compound & space group & case & method & phonon-limited in-plane resistivity ρab at 300 K [micro-ohm cm] & c-axis electron-phonon resistivity at 300 K [micro-ohm cm] & electron-phonon coupling constant λ & electron mean free path at 300 K [nm] \\
\hline
YNi2P2 & P-3m1 & on the lattice of ScNi2P2 & PBEsol & 18.73 & 19.76 & 0.389 & 6.837 \\
Sc3AsS2 & P-3m1, #164 & - & r2SCAN & 28.85 & 30.75 & 0.508 & 4.680 \\